Formula & Symmetry & Case & Functional & Remark & Result \\
\hline
Si vacancy on the Si-terminated (001) surface of I4/mmm Pt$_{2}$Si & - & without reconstruction, thermodynamically most stable termination & DFT (PBEsol) & not checked against measurements; this ideal face wouldn't be stable in equilibrium & effective formation energy (stoichiometric bulk reference, 300 °C) -0.25 eV \\
Al$_{3}$Ni$_{2}$ & P$\bar{3}$m1 & aluminum-on-nickel-site plus nickel monovacancy pair & DFT (PBEsol) & the same calculation in r2SCAN missed its lab check on diffusion in compounds & E$_{f}$,eff (300 °C, stoichiometric composition) 1.05 eV \\
ZrSi$_{2}$ & Cmcm & V_ZrV_Si & RPBE & the same calculation in r2SCAN missed its lab check on diffusion in compounds & E$_{f}$,eff (300 °C, stoichiometric composition) 2.25 eV \\
RuSi & Pm$\bar{3}$m & Ru interstitial ($\mathrm{Ru_{i}}$) & RPBE & not checked against measurements & E$_{f}$,eff (300 °C, stoichiometric composition) 7.44 eV \\
Cu adatom on Al-terminated θ-CuAl2(110) & - & lowest-energy surface reconstruction found within the (1×1) cell & DFT (r2SCAN) & not checked against measurements & effective formation energy (stoichiometric bulk reference, 300 °C) 0.48 eV \\
the Ru adatom on Al-terminated CsCl-type RuAl(111) & - & ideal cut, lowest-energy termination & DFT (PBEsol) & not checked against measurements; this ideal face wouldn't be stable in equilibrium; uses lower magnetic states in which it wasn't relaxed & effective formation energy (stoichiometric bulk reference, 300 °C) 0.33 eV \\
Al3Sc & Pm-3m & Al-Sc divacancy & RPBE & the same calculation in r2SCAN missed its lab check on diffusion in compounds & E$_{f}$,eff (300 °C, stoichiometric composition) 2.19 eV \\
Al adatom on Al/Mo-terminated A15 Mo3Al(100) & - & without reconstruction, thermodynamically most stable termination & RPBE & not checked against measurements; this ideal face wouldn't be stable in equilibrium & effective formation energy (stoichiometric bulk reference, 300 °C) -0.26 eV \\
AlSc & Pm$\bar{3}$m & V_ScV_Al & DFT (r2SCAN) & this method missed its lab check on diffusion in compounds; uses lower magnetic states in which it wasn't relaxed & E$_{f}$,eff (300 °C, stoichiometric composition) 1.74 eV \\
Al$_{3}$Ni$_{5}$ & Cmmm & aluminum-on-nickel-site plus nickel monovacancy pair, with b the longer of the a and b axes & RPBE & the same calculation in r2SCAN missed its lab check on diffusion in compounds & E$_{f}$,eff (300 °C, stoichiometric composition) 1.30 eV \\
OsAl & Pm-3m & Al on Os's site paired with one Os vacancy & RPBE & the same calculation in r2SCAN missed its lab check on diffusion in compounds; uses lower magnetic states in which it wasn't relaxed & E$_{f}$,eff (300 °C, stoichiometric composition) 2.20 eV \\
AlRe$_{2}$ & I4/mmm & Al vacancy (VAl) & RPBE & the same calculation in r2SCAN missed its lab check on diffusion in compounds & E$_{f}$,eff (300 °C, stoichiometric composition) 2.63 eV \\
adsorbed zirconium atom on the Al/Zr-terminated (111) facet of Al$_{3}$Zr in the cubic L1_2 phase & - & ideal bulk termination & DFT (PBEsol) & not checked against measurements; its lowest form is Zr on Al's site plus Al adatom; uses lower magnetic states in which it wasn't relaxed & effective formation energy (stoichiometric bulk reference, 300 °C) 2.56 eV \\
Rh adatom on the Al/Rh-terminated (110) surface of CsCl-type RhAl & - & ideal bulk termination & RPBE & not checked against measurements; uses lower magnetic states in which it wasn't relaxed & effective formation energy (stoichiometric bulk reference, 300 °C) 1.73 eV \\
Ni adatom on Si-terminated fluorite NiSi2(311) & - & without reconstruction, thermodynamically most stable termination & DFT (r2SCAN) & not checked against measurements; its lowest form is Ni on Si's site plus Si adatom; which defect holds an off-stoichiometry is unsure; a lower form of the defect may exist; this ideal face wouldn't be stable in equilibrium & effective formation energy (stoichiometric bulk reference, 300 °C) 0.90 eV \\
CaSi & Cmcm & Si on Ca's site paired with one Ca vacancy & DFT (PBEsol) & the same calculation in r2SCAN missed its lab check on diffusion in compounds & E$_{f}$,eff (300 °C, stoichiometric composition) 3.36 eV \\
LuSi & Cmcm & lutetium-on-silicon-site plus silicon monovacancy pair & RPBE & the same calculation in r2SCAN missed its lab check on diffusion in compounds & E$_{f}$,eff (300 °C, stoichiometric composition) 4.79 eV \\
Mo$_{3}$Si & Pm$\bar{3}$n & Mo vacancy (VMo) & DFT (PBEsol) & the same calculation in r2SCAN missed its lab check on diffusion in compounds & E$_{f}$,eff (300 °C, stoichiometric composition) 2.13 eV \\
Hf-site vacancy at the Si-terminated surface of the FeB-type HfSi(110) slab & - & lowest-energy surface reconstruction found within the (1×1) cell & RPBE & not checked against measurements; uses lower magnetic states in which it wasn't relaxed & effective formation energy (stoichiometric bulk reference, 300 °C) 0.40 eV \\
AlCu & C2/m & Al vacancy (VAl), beta = 125° & DFT (PBEsol) & the same calculation in r2SCAN missed its lab check on diffusion in compounds; its lowest form is Cu vacancy plus Cu on Al's site & E$_{f}$,eff (300 °C, stoichiometric composition) 0.78 eV \\
the Ru vacancy on Al-terminated Os2Al3-type Ru2Al3(001) & - & ideal cut, lowest-energy termination & DFT (PBEsol) & not checked against measurements; uses lower magnetic states in which it wasn't relaxed & effective formation energy (stoichiometric bulk reference, 300 °C) 1.54 eV \\
Ti adatom on Al-terminated L10 TiAl(111) & - & without reconstruction, thermodynamically most stable termination & RPBE & not checked against measurements; may include the magnetism of the slab's underside; uses lower magnetic states in which it wasn't relaxed; this ideal face wouldn't be stable in equilibrium & effective formation energy (stoichiometric bulk reference, 300 °C) -0.10 eV \\
YAl$_{3}$ & P6$_{3}$/mmc & V_AlV_Y & RPBE & the same calculation in r2SCAN missed its lab check on diffusion in compounds & E$_{f}$,eff (300 °C, stoichiometric composition) 2.97 eV \\
RhSi & Pnma & Si vacancy & DFT (PBEsol) & the same calculation in r2SCAN missed its lab check on diffusion in compounds & E$_{f}$,eff (300 °C, stoichiometric composition) 2.22 eV \\